AcGaO (#63) / r2SCAN+rVV10, for its lowest face / surface energy: 0.65 J/m² / work function: 2.30 eV